First-principles data

RPBE at r2SCAN's lattice run on rutile SnO2 [P42/mnm], Si_{Sn} defect, charge 0, D2h symmetry, local vibrational mode: the 2nd highest of 3, mostly of atoms other than the defect's Si, in a phonon gap (remark: its lab check passed, but had no case like this; may lie within the host's longitudinal optical band) finished: harm. freq. = 410 cm^-1
LDA on r2SCAN+rVV10 geometries run on a shorted capacitor of tetragonal (P4mm) PbZr0.5Ti0.5O3 (001) between Ir-ended IrAl(001) electrodes, 16 cation planes thick, ending in (Zr,Ti)O2 below and PbO above, ordered alloy, CsCl-type IrAl strained to fit the film, abrupt single-domain model (remark: not checked against measurements; the electrode is strained by up to 5.7%; sensitive to the k-mesh; carriers spilled into the film in r2SCAN+rVV10, so barriers and fields reflect a pinned band edge, not the interface; such voltages were far off in lab checks, mostly with the wrong sign) finished: (φn^top − φn^bottom)/e at zero displacement field = 0.71 V
r2SCAN run on amorphous In-Ga-O with In:Ga = 1:1, O atom (bonded to 2 In and 1 Ga at 1.85 to 2.22 Å), defect-free quenched configuration #8 (remark: such values missed their lab check; a learned potential made the glass) finished: ¹⁷O NMR quadrupolar coupling parameter C_Q = 4.48 MHz, quadrupolar asymmetry parameter ηQ = 0.82
HSE06 on r2SCAN geometries run on amorphous In-Zn-O with In:Zn = 2:1, In atom (bonded to 5 O; 3.97 Å from the defect) at two interstitial H from a split H2 (charge 0; as one H on metal and a hydroxyl; the metals nearest to either H are Zn at 1.8 Å, In at 2.0 Å, Zn at 2.5 Å, In at 2.6 Å and In at 2.6 Å) (remark: such values missed their lab check, which had only other elements; a learned potential made the glass) finished: C_Q (e²qQ/h) of ¹¹⁵In = -100 MHz
r2SCAN run on CeO2 [Fm-3m], C1 fluorite lattice, fully relaxed shear along [100] on the (001) plane finished: length of the most stretched Ce–O bond at 17.5% shear strain = 2.509 Å, length of the most stretched Ce–O bond at 21% shear strain = 2.547 Å, length of the most stretched Ce–O bond at 24.5% shear strain = 2.587 Å
r2SCAN+rVV10//rev-vdW-DF2 run on the reaction CH3NCH2* → CH3NCH* + H* on Si-terminated Mo5Si3(110) (remark: the same calculation in rev-vdW-DF2 missed its lab check; the barrier may be too low, as DFT didn't follow the whole path) finished: ETS − EIS, with the adsorbed reactant as initial state = 1.23 eV, transition-state energy referenced to the vapour-phase reactant = -1.23 eV
r2SCAN+rVV10 run on benzotriazole adsorbed on bare monoclinic HfO2(-111), molecular adsorption, coverage 0.76 nm⁻² (remark: at best metastable, as a reacted form is lower in r2SCAN+rVV10) finished: E_ads (negative for stable adsorption) = -1.82 eV
DLPNO-CCSD(T)/CBS//B3LYP-D4 plus ωB97M-V/SMD solvation run on aqueous OH⁻ etching of the Si–O bond of Si(OH)3-OC2H5 (cluster model of deposited SiO2), 3 additional explicit H₂O, etchant at 1 mol L⁻¹, associative reaction path (remark: this method missed its lab check; the change with temperature is unreliable) finished: decadic logarithm of the Eyring–Polanyi rate per bond in s⁻¹ at 80 °C with etchant at 1 mol dm⁻³ = 4.7
DD-r2SCAN run on diamond-cubic Ge [Fd-3m], nearest-neighbor As_{Ge}–V_{Ge} pair, spin state with total moment 1 μB for defect charge -2 and 0 μB for defect charge -3 (remark: less sure for a partly filled level; depends on the cell's size) finished: (2-/3-) level relative to the valence band maximum = 0.58 eV, (2-/3-) level's depth below the conduction band minimum = 0.12 eV
ωB97M-V/C-PCM//B3LYP-D4 run on attack by H2O2, with retention of its O–O bond, that ruptures the In–O bond of an In(OH)2(H2O)-OIn(OH)2(H2O) cluster representing In2O3 in aqueous medium, 3 additional explicit water molecules, 1 M etchant, alternative to the lowest pathway found, incoming group binds to the metal first (remark: this method missed its lab check; the metal has fewer neighbors than in many solids, so may react far more easily than its film; the metal may hold too few waters; ωB97M-V's barriers on metals are below measured ones; forms with a further bridge, which can be much lower, were left out) finished: free energy of activation ΔG_act (25 °C, max. rise from reactants or any prior minimum) = 44.4 kJ mol⁻¹
TASK on r2SCAN geometries run on Ge-doped InAlP2 (P4̅m2), 1.56% Ge_P, 3.4×10²⁰ cm⁻³, neutral dopants arranged periodically in an ordered alloy, fixed undoped r2SCAN cell, without spin-orbit interaction (remark: not checked against measurements; the band edge that is followed isn't the host's outermost in this method) finished: calculated band gap of the pristine host = 2.574 eV
HSE06 run on interfacial N dangling bond backed by three Ga, with F added, in SiO2 on the polar faces of GaN, 1.1 Å from the SiO2/N-face GaN(000-1) interface (interface 2), on the GaN side (remark: one site in one model; the site was built around H, so may be tight; a lower structure may be missing; the passivant doesn't stay bonded at the defect; the defect moves or rebonds away from this site; not checked against measurements) finished: dissociation energy to interstitial F 4.9 Å inside the GaN, Fermi level at the middle of the GaN band gap = 1.45 eV, Eb (positive = bound) vs. F_i at 4.9 Å depth in GaN, EF = E_CBM of GaN = 1.00 eV
PBEsol run on Cl grain-boundary diffusion in fcc Cu along the Σ5 (210)[001] symmetric tilt boundary (remark: the same calculation in r2SCAN missed its lab check) finished: sum of migration energy along [001] and any defect formation energy = 0.90 eV, sum of migration energy along [1-20] and any defect formation energy = 1.19 eV
PBEsol on HSE06 geometries run on argutite (GeO2), nearest-neighbor Al_{Ge}–Al_{Ge} pair, charge -1, spin 1/2, about Cs symmetry, nucleus: O with 2 Ge at 1.86 to 1.87 Å and 1 Al at 1.87 Å, 2.65 Å from the atom with the most spin, mean of 2 alike finished: a_iso(¹⁷O) = -2.24 MHz, ¹⁷O anisotropic hfi parameter (A∥ − a)/2 = -6.58 MHz, ¹⁷O quadrupole coupling constant = 5.82 MHz, N↑ − N↓ in the atom's Voronoi cell = 0.039 electrons
HSE06 ΔSCF on r2SCAN geometries run on monoclinic ZrO2 [P21/c], nearest-neighbor La_{Zr}–V_{O} pair, charge +1, on the O site with 3 Zr at 2.05 to 2.16 Å, atom: O with 2 Zr at 2.00 to 2.11 Å and 1 La at 2.23 Å, 2.2 Å from the defect (remark: such values missed their lab check) finished: O 1s core-level shift relative to the same site in the perfect crystal = -0.17 eV, ΔEB(O 1s) relative to the perfect-crystal O site average = -0.42 eV
r2SCAN+rVV10 run on hydroxylated (0001) surface of hexagonal La2O3 with 10.0 OH groups per nm², C atom (bonded to 3 H and O) of intact adsorbed MeOH, adsorbed at a surface density of 0.83 × 10¹⁴ per cm² (remark: one of several forms of this termination; the surface is metastable, as it has a lower form; a bond of the surface opens) finished: d_min(C–H) = 1.09 Å, largest bonded C–H distance = 1.10 Å, C–O bond length = 1.42 Å, height relative to the topmost heavy atom of the surface before adsorption = 1.3 Å
ωB97M-V/SMD//B3LYP-D4 run on Si(OH)2F-OH + HF + HCl in water, Si-O bond cleavage, associative route in 1 M pre-associated etchant with 3 extra explicit solvent waters (remark: this method missed its lab check) finished: ΔG‡ component at 25 °C from the electronic energy in vacuum = -54.2 kJ mol⁻¹, continuum solvation contribution to the Gibbs energy of activation at 25 °C = 26.3 kJ mol⁻¹, ZPE part of the Gibbs barrier (25 °C) = 16.8 kJ mol⁻¹, thermal enthalpy part of the Gibbs energy barrier at 25 °C = -2.6 kJ mol⁻¹, entropic contribution (−TΔS‡) to the Gibbs free energy of activation at 25 °C = 57.5 kJ mol⁻¹
HSE06 on r2SCAN geometries run on amorphous Ga-Zn-O with Ga:Zn = 1:2, O atom (bonded to 1 Ga and 3 Zn at 1.87 to 2.06 Å) (the higher in coupling of 2 such), defect-free quenched configuration #6 (remark: such values missed their lab check; a learned potential made the glass) finished: ¹⁷O NMR quadrupolar coupling parameter C_Q = 3.17 MHz
r2SCAN run on InP [F-43m], substitutional Cu on the In site at the P-core 90° Shockley partial, Burgers vector 1/6⟨112⟩, line along ⟨110⟩, glide plane (111), core structure: glide set, with the double-period reconstruction, one defect per 16.7 Å of line finished: nearest-neighbour distance of Cu in the bulk, charge state -2 = 2.31 Å, Löwdin charge of Cu in the bulk, charge state -2 = 0.76 e
r2SCAN run on amorphous In-Ga-Zn oxide (In:Ga:Zn = 5:1:6), Ga atom (bonded to 4 O; 3.72 Å from the defect) at an O vacancy holding two H (charge 0; as two H on metals; the missing O was bonded to 4 Zn; nearest metals Zn at 1.9 Å, Zn at 1.9 Å, Zn at 1.9 Å, Zn at 2.2 Å and Ga at 3.5 Å) (remark: such values missed their lab check; a learned potential made the glass) finished: ⁷¹Ga quadrupolar coupling constant C_Q = -6.9 MHz, quadrupolar asymmetry parameter ηQ = 0.65
DD-PBE0 on HSE06 geometries run on alpha-quartz SiO2 [P3221], Zr on Si's site next to interstitial F, charge 0, spin 1/2, about C1 symmetry, nucleus: Si with 4 O at 1.60 to 1.62 Å, 4.58 Å from the atom with the most spin (remark: the isotropic part lacks core polarization) finished: ²⁹Si isotropic hf coupling (Axx + Ayy + Azz)/3 = 0.61 MHz, A_dip(²⁹Si) (A∥ = A_iso + 2A_dip) = -0.25 MHz
r2SCAN run on amorphous Ga2O3, O atom (bonded to 3 Ga; 3.37 Å from the defect) at interstitial H (charge -1; as H on metal; nearest metals Ga at 1.6 Å, Ga at 2.3 Å, Ga at 3.0 Å, Ga at 3.1 Å and Ga at 3.2 Å) (remark: not checked against measurements; a learned potential made the glass; usually not the lowest form at this charge; without the cell's charged background, about 0.2 eV higher per unit of positive charge; with the core hole its sign may differ) finished: initial-state chemical shift of the O 1s binding energy from its mean in the defect-free film = -0.16 eV, initial-state O 1s core-level binding energy shift relative to the same atom in the defect-free structure = 0.02 eV
HSE06 on r2SCAN geometries run on InGaZnO4 (R3m) with Sb on 25% of the Ga sites (3.1×10²¹ cm⁻³), crystal with Ga and Zn in separate layers, periodic array of neutral dopants, at the undoped r2SCAN lattice, site symmetry m, no spin-orbit coupling (remark: not checked against measurements) finished: calculated mean energy of the lowest impurity band in the gap above the valence band edge = 0.08 eV, calculated lower band edge of the lowest impurity band inside the band gap above the valence-band top = -0.05 eV, calculated upper band edge of the lowest dopant band within the bandgap, referenced to the VBM = 0.17 eV, occupancy of the lowest in-gap impurity band = 100 %, localisation on the Sb atom of the lowest in-gap impurity band = 0.0 %, share of the lowest impurity band in the gap residing on Sb's neighboring atoms = 44 %
HSE06 run on B on C's site with added H near the interface of SiO2 on the polar faces of 4H-SiC, 1.3 Å into the 4H-SiC from interface 1, the Si face, (0001), of 4H-SiC against SiO2 (remark: one site in one model; its depth differs with its charge; not checked against measurements) finished: energy gain on capture of a free H atom (positive if bound) without change of the charge state 0 = 3.27 eV, H binding energy Eb (vs. free atom, positive = bound, EF at the 4H-SiC VBM) = 3.35 eV, binding energy with respect to free atomic hydrogen for a mid-gap Fermi level in 4H-SiC (positive means favourable) = 2.37 eV, H removal energy referenced to the free atom at EF = Ev + Eg of 4H-SiC (positive if bound) = 0.81 eV
r2SCAN+rVV10 run on substitutional carbon on the sulfur sublattice of a suspended 2H-WS2 monolayer at 2% compressive biaxial strain (remark: not checked against measurements) finished: formation energy when neutral (from graphite and α-S) = 3.81 eV
r2SCAN molecular dynamics run on fluorinated (0001) surface of α-Al2O3, with 5.1 terminal and 5.1 bridging F per nm², recoil ejection of Al from the surface, Al launched straight out along the surface normal, E_recoil = 24.94 eV, 5×Al-O + 1×Al-F bonds, 3.24 Å under the highest atom, A = 1.37 nm², T = 0 K, one run finished: elevation of Al relative to its starting height at an elapsed time of 78.66 fs = 6.56 Å, elevation of Al relative to its starting height at an elapsed time of 87.36 fs = 7.09 Å
rev-vdW-DF2 run on bare Ru(0001) surface, band of the antisymmetric C-H stretch of CH3 bonded to N (2 modes per cell) at the reacting site after the step NMe2* → NMe* + CH3* (earlier: NMe2 is adsorbed alone), 1.0 nm² surface cell (remark: the product may have lower forms) finished: average length of the bonds undergoing the stretching vibration = 1.104 Å
DD-PBE0 on HSE06 geometries run on ordered Hf0.5Zr0.5O2 [Pc], nearest-neighbor W_{Hf}–Y_{Hf} pair, polar orthorhombic phase, Hf and Zr in alternate (001) planes, charge 0, spin 1/2, about C1 symmetry, nucleus: Zr with 7 O at 2.03 to 2.27 Å, 3.49 Å from the atom with the most spin (remark: not checked against measurements) finished: ⁹¹Zr nuclear quadrupole coupling constant (NQCC) = 23.3 MHz
r2SCAN run on zincblende GaAs [F-43m], nearest-neighbor Cu_{Ga}–Sn_{Ga} pair, ground-state structure at each charge state q finished: trace of the relaxation volume tensor for q = -1, EF at the VBM = 6.0 Å^3, relaxation volume in charge state -1 with the Fermi level at the conduction band minimum = -11.7 Å^3, (dE_f/dε_∥)_min over orientations, (001) biaxial strain, tension positive, q = -1, EF = E_VBM = -32 meV/%, biaxial strain coefficient of the defect formation energy ((001) plane, tensile positive), highest value over all orientations, charge state -1, Fermi energy at the valence-band edge = -30 meV/%, strain sensitivity of the defect formation energy under [110] uniaxial tensile stress, signed minimum over orientations (q = -1, Fermi level at VBM) = -17 meV/%, upper limit over orientations of the formation energy vs. tensile strain slope, uniaxial stress along [110], charge -1, Fermi energy at the valence band edge = -15 meV/%
LC-ωPBE-D3(BJ)/SMD//B3LYP-D4 run on the aqueous cleavage of the Si-O bond of SiF3-OSiH3 (a cluster model of SiO2) by NH3, 3 further explicit waters, etchant at 1 mol/L, an alternative to the lowest path found, associative path (remark: this method missed its lab check; rough, as a constrained structure stands in for a saddle) finished: free energy of activation ΔG_act (25 °C, max. rise from reactants or any prior minimum) = 42.1 kJ mol⁻¹
DD-PBE0 run on an O vacancy in amorphous In-Ga-Sn oxide (In:Ga:Sn = 4:1:1), 22 sampled sites that can trap electrons, Fermi level at the conduction band minimum (remark: a learned potential made the glass; not checked against measurements) finished: fraction of sites with stable charge state +2 = 77 %, fraction of sites with stable charge state 0 = 23 %
PW6B95-D3(BJ)//ωB97X-D3(BJ) run on gas-phase ligand exchange between Si(OCH3)4 and GeH4 to form SiH(OCH3)3 and GeH3OCH3 (remark: not checked against measurements) finished: 298 K activation enthalpy for the singlet channel measured from the separated-reactant asymptote = 146.0 kJ mol⁻¹